1. amorphous TeO2, reaction Te-O + NH3 → Te-NH2 + H-O of one molecule with one Te-O bond, at one 1.99 Å bond picked as typical, with the attacked Te bonded to 4 O, and the leaving O to 2 Te at an angle of 123° to the bond, with the molecule beside it, before it reacts: r2SCAN+rVV10 (remark: a learned potential made the glass; other bonds change too) distance between the attacked Te and the leaving O 2.00 Å, Te–N distance (attacked atom to the molecule's N) 3.79 Å, N–H distance (N from the molecule, H the transferred atom) 1.02 Å, d(O_leaving–H_transferred) 3.70 Å